Calculated properties

- Ag1 F1 O1(11-1) surface in P-1, triclinic: r2SCAN surface energy σ 0.24 J/m2
- Ge1 Ra1 Te4 Tl2(11-1) surface in P21/c, monoclinic: r2SCAN surface energy σ 0.18 J/m2
- As1 Ba1 Li1(11-22) surface in P-6m2, hexagonal: r2SCAN surface energy σ 0.63 J/m2
- O4 Rh1 Zn2(101) surface in Imma, orthorhombic: r2SCAN surface energy σ 1.14 J/m2
- Ag3 Bi2 Cs3(041) surface in Cmce, orthorhombic: r2SCAN (remark: perhaps lowered by a distortion) surface energy σ 0.27 J/m2
- Ra2 Sb2 Te3(0001) surface in R-3m, rhombohedral: r2SCAN+rVV10 surface energy σ 0.39 J/m2
- B3 N1 O3(001) surface in Cm, monoclinic: r2SCAN surface energy σ 0.06 J/m2
- Bi1 Ir4 Sb3 Sc3 Zr1(221) surface in P-43m, cubic: r2SCAN surface energy σ 1.40 J/m2
- N5 Nb2 Ta1(110) surface in Cmc21, orthorhombic: r2SCAN surface energy σ 1.12 J/m2
- Ge1 Li2 S3(010) surface in Cmc21, orthorhombic: r2SCAN surface energy σ 0.36 J/m2
- chalcopyrite CdSnAs2(110) surface: r2SCAN+rVV10 surface energy σ 0.68 J/m2
- Fe1 In1 O3(112) surface in Pna21, orthorhombic: r2SCAN (remark: may be polar) surface energy σ 1.21 J/m2